First-principles data

* N-for-S substitution in suspended single-layer GeS with puckered (phosphorene-like) structure: rev-vdW-DF2 (remark: such values missed their lab check) (0/+) CTL above the VBM -0.19 eV, (0/+) CTL below the CBM 1.85 eV, (+1/0) charge transition level relative to the vacuum level -5.35 eV, (−/0) CTL above the VBM 0.56 eV, (−/0) CTL below the CBM 1.09 eV, (0/-1) charge transition level relative to the vacuum level -4.59 eV
* an adatom of H on free-standing monolayer 2H-MoTe2: r2SCAN+rVV10 + spin-orbit coupling (remark: the same atoms are lower as another defect; such values missed their lab check) (0/+) CTL above the VBM 0.62 eV, (0/+) CTL below the CBM 0.42 eV, (+1/0) charge transition level relative to the vacuum level -4.33 eV, (−/0) CTL above the VBM 1.06 eV, (−/0) CTL below the CBM -0.03 eV, (0/-1) charge transition level relative to the vacuum level -3.88 eV
* amorphous SiO2 film surface with an areal OH density of 4.1/nm², reaction O-[C4H12NSi]* + MoO2Cl2 → O-MoOCl2(O[C4H12NSi])* at a full inhibitor layer of bis(dimethylamino)dimethylsilane (bound by SiMe2(NMe2)2 + H* → SiC4H12N* + C2H7N; 2.1 per nm²), less one molecule per cell,, supercell area of 1.45 nm²: rev-vdW-DF2//r2SCAN+rVV10 (remark: not checked against measurements; one patch of a glass that a learned potential made; the reference layer relaxed to a lower form; the slab has a lower form) final-state energy with products adsorbed, relative to reactants at infinite separation -0.22 eV
* amorphous In2O3, In atom (neighbours O at 2.06, 2.10, 2.17, 2.20 and 2.44 Å; nearest metal In at 3.29 Å; 1.91 Å from the defect) at an O vacancy (charge +1; the missing O was bonded to 4 In; nearest metals In at 1.9 Å, In at 2.2 Å, In at 2.3 Å, In at 2.6 Å and In at 3.6 Å): r2SCAN (remark: a learned potential made the glass; it may ionize in a larger cell; this form is never the stable one in HSE06) s-projected atomic spin population (PAW sphere) 0.026 electrons, p-electron spin moment of the atom within its PAW sphere 0.021 electrons, on-site d spin population (PAW sphere) 0.005 electrons
* wurtzite Al0.75Sc0.25N with Zn on 6.25% of the cation sites and compensating vacancies on 2.08% of the N sites, stress-free, one quasi-random Al33Sc12Zn3N47 cell: HSE06 longitudinal wave velocity along the c axis at constant electric displacement 8.98 km/s
* interstitial H in non-crystalline In-Zn oxide of metal ratio In:Zn = 1:5, realization no. 5 of the 150-atom cell, electron chemical potential at the CBM, atomic reference ½H2: r2SCAN (remark: a learned potential made the glass; not checked against measurements; the trap may ionise in a larger cell; includes a lasting rearrangement of the glass) formation energy E_f at the most favorable site for OH with two neighboring trapped electrons at charge -1 0.67 eV
* calcium-doped tetragonal Hf0.5Zr0.5O2 (space group P42/nmc) with Ca on 6.25% of its cation sites and compensating vacancies on 3.12% of its O sites, epitaxially strained to the (111) plane of the polar phase at 0% biaxial strain, in its own lowest-energy orientation, single Hf15Zr15Ca2O62 SQS: r2SCAN (remark: not checked against measurements; the tetragonal cell is distorted, and is tetragonal only on average) short lattice constant of the pseudocubic cell 5.110 angstrom, intermediate pseudocubic lattice parameter 5.122 angstrom, maximum pseudocubic lattice parameter 5.192 angstrom
* the gas-phase reaction Ta((CH3)3CN)(N(CH3)2)3 → Ta((CH3)3CN)(N(CH3)2)2 + N(CH3)2: a collision-limit estimate on ωB97M-V//PBE0-D3(BJ) with Lindemann falloff (remark: not checked against measurements) log10 of an upper bound on the rate constant in s⁻¹ at 300 °C, in 100 Pa of N2 -13.8
* [MoO2(C3H3O4)2(H2O)] dissolved in water, distorted octahedral, singlet, ligand bound by 3 carboxyl O, protonated at carboxyl O ×2; ligand, in any protonation state: malonate: B3LYP-D4/C-PCM with no outer waters highest vibrational wavenumber in the harmonic approximation 3790 cm^-1
* amorphous In-Ga-Zn oxide (In:Ga:Zn = 1:1:2), In atom (bonded to 6 O; 3.74 Å from the defect) at an O vacancy holding two H (charge 0; as two H on metals; the missing O was bonded to 1 In and 3 Zn; nearest metals Zn at 1.8 Å, In at 2.1 Å, Zn at 2.1 Å, Zn at 2.6 Å and Zn at 3.5 Å): r2SCAN (remark: not checked against measurements; a learned potential made the glass; with the core hole its sign may differ) initial-state indium 1s core-electron binding energy minus its mean value in the film without defects 0.11 eV, change in the atom's initial-state In 1s binding energy on introducing the defect 0.08 eV
* otherwise H-passivated Si(001)-2×1 surface with rebonded SB steps, reaction Ge2H6(g) → GeH3* + GeH3* (dissociative adsorption) at the two atoms of the upper terrace's last dimer (bare Si and bare Si), surface supercell of 4.73 nm²: transition-state theory on r2SCAN+rVV10 (remark: this method missed its lab check on barriers) log10 r (r in s⁻¹ per free site), from the gas phase at 1 Torr and 400 °C 0.2, log10 r (r in s⁻¹ per free site), from the gas phase at 1 Torr and 600 °C 0.5, log10 r (r in s⁻¹ per free site), from the gas phase at 1 Torr and 800 °C 0.8, log10 r (r in s⁻¹ per free site), from the gas phase at 1 Torr and 1000 °C 1.0, base-10 logarithm of the rate constant (s⁻¹) at 400 °C, with the adsorbed state as the initial state 9.0, base-10 logarithm of the rate constant (s⁻¹) at 600 °C, with the adsorbed state as the initial state 9.7
* face-centred cubic iridium (110) surface carrying one carbon adatom per surface cell, lateral cell area of 125 Å²: r2SCAN + Boltzmann transport (remark: this method missed its lab check) complement of the specularity parameter, 1 - p (0 for specular scattering) 0.604, Δρ·d per surface, thick-film limit, averaged over current directions 4.22 μΩ cm nm, Δρ·d per surface, thick-film limit, I ∥ [1-10] 3.31 μΩ cm nm, Δρ·d per surface, thick-film limit, I ∥ [001] 5.13 μΩ cm nm, cross section for diffuse scattering per defect 15.9 Å², increase in ρt over the clean surface, normalized to 1 defect per nm² 1.11 μΩ cm nm